Calculated properties

When RuMo₃ [#11] (P = 6 GPa) is calculated with DFT (r2SCAN), the longest Mo bond length in the first coordination shell is 2.969 Å and the relative volume change is -2.134 %.
We ran DFT (r2SCAN) on Mo₃CAs [#63] and found that its longest Mo bond length in the first coordination shell is 2.125 Å.
We ran DFT (r2SCAN) on Nb₂MoO₈ [#35] and found that its longest Mo bond length in the first coordination shell is 1.905 Å.
When strontium molybdenum trioxide [#74] (uniaxially strained by +0.75% along [001]) is calculated with DFT (PBEsol), the longest Mo bond length in the first coordination shell is 1.979 Å and the mean strain normal to the load axis is -0.267 %.
When MoPt2 [Immm] (at 8 GPa) is calculated with DFT (r2SCAN), the longest Mo bond length in the first coordination shell is 2.770 Å and the relative volume change is -2.523 %.
When MoWCo4Ni2 [Cmmm] (-2.4% biaxial strain in the (010) plane) is calculated with DFT (r2SCAN), the longest Mo bond length in the first coordination shell is 2.514 Å and the out-of-plane strain ε⊥ for the (010) orientation is 2.627 %.
When NbW3Mo [Fmm2] (at 4 GPa) is calculated with DFT (r2SCAN), the longest Mo bond length in the first coordination shell is 2.747 Å and the relative volume change is -1.378 %.
We ran DFT (r2SCAN) on MoN [Pnma] (-2.4% uniaxial strain along [001]) and found that its longest Mo bond length in the first coordination shell is 2.205 Å and its mean strain normal to the load axis is 0.578 %.
When MoOs₃ [#59] (under biaxial strain of -0.75% in the (100) plane) is calculated with DFT (r2SCAN), the longest Mo bond length in the first coordination shell is 2.749 Å and the out-of-plane strain ε⊥ for the (100) orientation is 0.440 %.
When TiMoReS₆ [#8] (uniaxially strained by +1.2% along [100]) is calculated with r2SCAN+D3(BJ), the longest Mo bond length in the first coordination shell is 2.400 Å and the mean strain normal to the load axis is -0.292 %.
When molybdenum(III) sulfide [#11] (under biaxial strain of +2.25% in the (001) plane) is calculated with DFT (r2SCAN), the longest Mo bond length in the first coordination shell is 2.881 Å and the out-of-plane strain ε⊥ for the (001) orientation is -1.653 %.
We ran DFT (r2SCAN) on Zn2MoO4 [C2/c] and found that its longest Mo bond length in the first coordination shell is 1.883 Å.
When TaNb₂Mo₂W₆ [#8] (under biaxial strain of -1% in the (100) plane) is calculated with DFT (r2SCAN), the longest Mo bond length in the first coordination shell is 2.798 Å and the out-of-plane strain ε⊥ for the (100) orientation is 0.842 %.
When VMo₄Sn [#65] (P = 1.5 GPa) is calculated with DFT (r2SCAN), the longest Mo bond length in the first coordination shell is 3.270 Å and the relative volume change is -0.656 %.
We ran r2SCAN+D3(BJ) on NbWMoSe₆ [#8] (P = 1 GPa) and found that its longest Mo bond length in the first coordination shell is 2.540 Å and its relative volume change is -2.126 %.
When molybdenum diphosphide [#36] (P = 6 GPa) is calculated with DFT (r2SCAN), the longest Mo bond length in the first coordination shell is 2.477 Å and the relative volume change is -3.072 %.